Calculated properties

compound & symmetry & case & theory & remark & result \\
\hline
bond scission of adsorbed CHCHCHCCH that gives CHCHCH* and CHC* on the Al-terminated (100) surface of RuAl & - & - & harmonic transition-state theory on RPBE//rev-vdW-DF2 & - & log10(k_f/s⁻¹) at 200 °C -0.3; log10(k_f/s⁻¹) at 300 °C 2.2; log10(k_f/s⁻¹) at 400 °C 4.0; log10 of the backward rate constant in site⁻¹ s⁻¹ at 300 °C and unit coverages 4.7 \\
cuprite Cu2O & - & Au_Cu & r2SCAN with HSE06 band edges & a further charge may be stable & only stable charge state 0.00 e \\
Sn(tBu)(NMe2)3 adsorbed on hydroxylated α-Al2O3(0001), with 15.3 bridging OH per nm² & - & coverage 0.73 per nm², intact & r2SCAN+rVV10 & - & d_min(H···N) for O-H···N hydrogen bonds donated by the surface 2.08 angstrom; largest change in Sn–N bond distance upon adsorption 0.025 angstrom; largest change in C–N bond distance upon adsorption 0.013 angstrom \\
reaction SiH3N(CH3)2* → N(CH3)2* + SiH3* on Si-terminated tetragonal MoSi2(112) precovered with 12.1 O per nm² & - & 1.24 nm² cell & harmonic transition-state theory on r2SCAN+rVV10//rev-vdW-DF2 & the same calculation in rev-vdW-DF2 missed its lab check on clean surfaces' barriers; the layer has a lower arrangement that the search missed; the surface itself rearranges; may include a further rebuilding of the surface; any barrier to entering the layer is left out; may be too fast, as any rise to the separated fragments isn't counted & log₁₀ of the reaction probability per gas-surface collision at 300 °C, without blocking by the layer -5.6 \\
amorphous phase of In-Ga-Zn-O with 1:3:2 cation stoichiometry & - & Zn atom (bonded to 4 O; 2.50 Å from the defect) at interstitial H (charge +1; as a hydroxyl; nearest metals Zn at 2.5 Å, In at 2.7 Å, Zn at 2.8 Å, Ga at 3.0 Å and Zn at 3.0 Å) & HSE06 on r2SCAN geometries & such values missed their lab check; a learned potential made the glass & QCC C_Q for Zn-67 -18.0 MHz \\
pristine ruthenium (0001) substrate & - & Ru atom (bonded to 7 C, and to 2 Ru of the surface) of intact adsorbed tricarbonyl(1,3-cyclohexadiene)ruthenium, coverage 0.99 per nm² & r2SCAN ΔSCF on r2SCAN+rVV10 geometries & its lab check passed, but had no case like this; at best metastable, as a reacted form is lower; less sure for a transition metal in a compound & Ru 3d5/2 core-level binding energy relative to E_F (calibrated against one experimental peak) 280.60 eV; Ru 3d5/2 binding energy shift relative to the substrate peak 0.61 eV; Ru 3d5/2 core-level shift excluding final-state screening, relative to the same line of the substrate 0.09 eV; Ru 3d5/2 XPS shift due to final-state effects, measured from the substrate's own peak 0.52 eV \\
bulk solid ZnO & P63mc & etch reaction ZnO(s) + 2 HCl(g) + 2 pyridine(g) → ZnCl2(py)2(g) + H2O(g) (py = pyridine) & HSE06-D3(BJ)//r2SCAN+rVV10 & only r2SCAN+rVV10 has a lab check's verdict & overall reaction energy per removed atom -2.10 eV \\
a-InZnO (In:Zn = 1:3) & - & O atom (neighbours Zn at 1.98 Å (which has 4 O), Zn at 1.99 Å (4 O), Zn at 2.06 Å (3 O), In at 2.10 Å (5 O); 2.74 Å from the defect) at an O vacancy (charge 0; the missing O was bonded to 2 In and 2 Zn; nearest metals Zn at 1.6 Å, Zn at 1.8 Å, In at 1.9 Å, In at 2.8 Å and Zn at 2.9 Å) & r2SCAN ΔSCF & not checked against measurements; a learned potential made the glass & O 1s BE shift vs. mean O BE of the defect-free film 0.21 eV \\
process ReO(g) + e⁻ → Re⁺(g) + O(g) + 2e⁻ & - & - & CCSD(T)//ωB97X-D3(BJ) & not checked against measurements; a large triples correction; a ground state's spin is unsure; lacks the spin-orbit correction & reaction threshold energy from thermochemistry at 0 K 12.56 eV \\
the gas-phase reaction Cr(dmamp)3 → Cr(dmamp)2 + dmamp & - & dmamp: 1-dimethylamino-2-methyl-2-propoxo & a collision-limit estimate on ωB97M-V//PBE0-D3(BJ) & not checked against measurements & upper bound on log10(k∞/s⁻¹) at 200 °C -9.6; upper bound on log10(k∞/s⁻¹) at 300 °C -3.9; upper bound on log10(k∞/s⁻¹) at 400 °C 0.0 \\
InAs (F-43m) with Be on 3.7% of the In sites (6.6×10²⁰ cm⁻³) & - & periodic array of neutral dopants, at the undoped r2SCAN+rVV10 lattice, no spin-orbit coupling & HSE06 on r2SCAN geometries & not checked against measurements & ΔE_V on doping (host-core aligned) 0.057 eV; remaining spectral weight at the top of the valence band 98 %; VBM weight on Be 0.3 %; E_C(doped) − E_C(undoped) with the host cores aligned 0.074 eV; spectral weight retained by the conduction band edge 100 %; Be contribution to the conduction band minimum 1.2 % \\
Si4O5N2/Si(001) & - & Si atom (bonded to 1 O at 1.65 Å and 3 Si at 2.34 to 2.38 Å; 5.0 Å from the defect's centre; 2.3 Å into the Si from the interface) at interstitial H (charge 0; spin moment 1 μB; 0.4 Å into the Si from the interface) in a stack & r2SCAN ΔSCF on HSE06 geometries & atoms' shifts narrowly missed their lab check; one small model of the interface; the mean of any spin-split line; the frozen core made Si's shifts 12% too large in test molecules & Si 2p chemical shift relative to the same atom in the absence of the defect -0.02 eV \\
zircon (ZrSiO4) & - & V_O-V_O pair, in its lowest form at each charge & DFT (r2SCAN) & not checked against measurements & algebraically smallest eigenvalue of P_ij, the elastic dipole tensor, in the 0 charge state (positive if the crystal expands) -10.4 eV; P_2 (q = 0), elastic dipole tensor eigenvalue with P_1 ≤ P_2 ≤ P_3 (positive for expansion) -4.2 eV; maximum eigenvalue of the elastic dipole tensor P_ij for q = 0 (positive = expansive) -3.9 eV \\
amorphous phase of In-Ga-Zn-O with 5:1:3 cation stoichiometry & - & O atom (bonded to 4 In; 3.15 Å from the defect) at an O vacancy holding two H (charge 0; as two H on metals; the missing O was bonded to 3 In and 1 Zn; nearest metals In at 2.0 Å, In at 2.5 Å, Zn at 2.5 Å, In at 2.7 Å and In at 2.8 Å) & DFT (r2SCAN) & such values missed their lab check; a learned potential made the glass; includes a lasting rearrangement of the glass & NQCC C_Q for ¹⁷O 3.51 MHz; η_Q 0.61 \\
single Mo adatom on Cu(100) with Ti in a quarter of its top layer & - & - & r2SCAN+rVV10 & not checked against measurements; the adatom is metastable, as it's lower once it enters or rearranges the surface; the added element's arrangement is assumed & E_d (hopping, easiest direction) 0.758 eV; surface exchange barrier 0.252 eV \\
I-loss channel forming CBrI⁻ in DEA to gaseous CBrI2 & - & - & B2GP-PLYP-D3(BJ)//ωB97X-D3(BJ) & not checked against measurements & reaction threshold energy from thermochemistry at 0 K -0.18 eV \\